1. gaseous Ru(allyl)Br(CO), name: (allyl)bromo(carbonyl)ruthenium: ωB97M-V//ωB97X-D3(BJ) weight of Ru-centered 4d orbitals in the vertical-ionization hole orbital 76 %, weight of Br-centered 4p orbitals in the vertical-ionization hole orbital 8 %, weight of C-centered 2p orbitals in the vertical-ionization hole orbital 7 %, weight of Ru-centered 5s orbitals in the vertical-ionization hole orbital 6 %, RMS radius of the orbital vacated by vertical ionization 1.4 Å
2. Al/Rh-terminated RhAl(110) with adsorbed AlFI3: RPBE//rev-vdW-DF2 (remark: the same calculation in rev-vdW-DF2 missed its lab check; an adsorbate has partly split; some starts fell apart, so it may be short-lived) energy of formation from Al(s), HF(g), HI(g) and H2(g) -5.92 eV
3. layered hexagonal (held flat) AlN with Lu on 8.33% of the cation sites, clamped to the wurtzite phase's (0001) plane at +2% biaxial strain, one quasi-random Al44Lu4N48 cell: PBEsol (remark: not checked against measurements) energy difference from the wurtzite film, E − E_film(wurtzite) 224.1 meV per formula unit
4. tetragonal GeO2, substitutional Co impurity at the Ge site, most stable configuration of each charge state: DD-r²SCAN (remark: not checked against measurements) minimum eigenvalue of the elastic dipole tensor P(q = -1), electron chemical potential at the VBM (positive for a defect that expands the host) -0.8 eV, P2 (principal elastic dipole components ordered P1 ≤ P2 ≤ P3, positive = expansive), q = -1, EF = E_VBM 1.2 eV, largest eigenvalue of the defect force-dipole tensor at charge -1, with the Fermi level at the valence band edge (positive when the defect expands the lattice) 3.2 eV
5. bare monoclinic HfO2(001), ordered monolayer of the alcohol C12H26O (R-OH → RO* + H*, R = dodecyl, H* on a surface anion), 3.79 molecules per nm², 1 per cell: r²SCAN+rVV10 on rev-vdW-DF2 geometries (remark: this kind of calculation missed its lab check; such changes were mostly too negative) work function change upon coating (vacuum level shift, no band bending) -1.52 eV
6. gas-phase reaction Hf(CH3)2Cp2 + SiH(OSiH3)3 → HfH(CH3)Cp2 + Si(CH3)(OSiH3)3, second reactant: a molecular model of a hydride; surface modeled: silica: PW6B95-D3(BJ)//ωB97X-D3(BJ) (remark: not checked against measurements) 298 K activation enthalpy for the singlet channel measured from the separated-reactant asymptote 48.6 kJ mol⁻¹
7. InAl7N8 (Cm), Ca on In's site, an ordered alloy: r²SCAN with HSE06 band edges + a polaron self-interaction correction (remark: this method missed its lab check on levels) zero-phonon line energy E_ZPL for capture of an electron by the defect with charge 0 3.01 eV, structural relaxation energy after a defect of charge 0 captures an electron 0.70 eV, ⟨ħω⟩ (e⁻ capture, initial q = 0) 71 meV, lower bound on the electron–phonon coupling strength (Huang–Rhys S) for electron capture at defect charge 0 9.8, classical barrier for nonradiative electron capture in the 0 charge state 1.93 eV, free-to-bound emission linewidth at 300 K (electron capture in charge state 0) 0.56 eV
8. amorphous SiO2 with 4.1 OH per nm², carrying the product of O-H* + MoOF4 → O-MoOF3* + HF, reaction MoOF3* + H2 → MoHF3(OH)*, 1.45 nm² surface unit cell: r²SCAN+rVV10 (remark: one patch of a glass that a learned potential made; the slab has a lower form) Bader atomic charge of the Mo atom taking part in the reaction, at the transition state 2.92 e, Bader atomic charge of the O atom taking part in the reaction, at the transition state -0.83 e
9. amorphous InGaZnO4 of low density (5.53 g/cm³), O atom (bonded to 1 In and 2 Ga at 1.87 to 2.07 Å), defect-free, quenched sample 5: HSE06 on r²SCAN geometries (remark: such values missed their lab check; a learned potential made the glass) nuclear quadrupole coupling constant C_Q of ¹⁷O 5.54 MHz
10. clean W(110) surface, HfCl4 adsorbed on a full inhibitor layer of benzaldehyde (bound by benzaldehyde → C7H5O* + ½ H2; 2.0 per nm²), cell footprint 1.48 nm², gas pressure set to 10 Pa: transition-state theory on optB88-vdW//r²SCAN+rVV10 (remark: not checked against measurements; the inhibitors move aside, over an unknown barrier; with estimated vibrations) lg θeq for molecular adsorption at 250 °C, with no reactions considered -2.3
11. Al at the Σ7 (111) twist grain boundary in fcc Cu, substituted for Cu, areal solute concentration 2.58 atoms/nm²: r²SCAN + Landauer transport (remark: this method missed its lab check on pure metals' clean boundaries; the solute changed the boundary's structure; may not be converged) excess specific resistance relative to the clean boundary 0.029 fΩ m², resistance-area product 0.133 fΩ m², mean electron reflection probability 12.9 %, G/A (Landauer) 0.9720 ×10¹⁵ S/m²
12. clean Mo(110) surface, tetrakis(dimethylamido)hafnium adsorbed on a full inhibitor layer of butanethiol (bound by BuSH → C4H9S* + ½ H2; 5.9 per nm²), cell footprint 1.54 nm², gas pressure set to 10 Pa: transition-state theory on optB88-vdW//r²SCAN+rVV10 (remark: not checked against measurements; with estimated vibrations) lg θeq for molecular adsorption at 250 °C, with no reactions considered -8.3